First-principles data

Compound	Space group	Theory	Average DOS within approximately ±0.2 eV of the Fermi level [states/eV per atom]	Average band velocity magnitude at EF [10⁵ m/s]
AlB2-type ScB2	P6/mmm	DFT-LDA	0.304	6.040